Calculated properties

scandium beryllium silicide (Sc3BeSi3) in Imm2 | r²SCAN | net magnetic moment μ: 0.0 μB per atom
pyrochlore Sn2Tm2O7 | r²SCAN (remark: 4f moments left out) | net magnetic moment μ: 0.0 μB per atom
Ba24NiV7O40 in I-4m2 | r2SCAN+U (remark: the magnetic order is undecided) | net magnetic moment μ: 0.0 μB per atom
Sm3Ga4 in Immm | r²SCAN (remark: 4f moments left out; the magnetic order is undecided) | net magnetic moment μ: 0.1 μB per atom
SrMgCu10 intermetallic in Pmmm | r²SCAN | net magnetic moment μ: 0.0 μB per atom
double perovskite BiLuSr2O6 | r2SCAN+rVV10 | net magnetic moment μ: 0.0 μB per atom
barium manganese niobium oxide (Ba24Mn7NbO40) in I-4m2 | r2SCAN+U (remark: the magnetic order is undecided) | net magnetic moment μ: 0.1 μB per atom
Sr2Au3Ga2 in Cmcm | r²SCAN | net magnetic moment μ: 0.0 μB per atom